Calculated properties

Calculations on Ba(CN)2 (space group P42/nmc) with r2SCAN yield an average volume per atom of 21.6 Å³ per atom.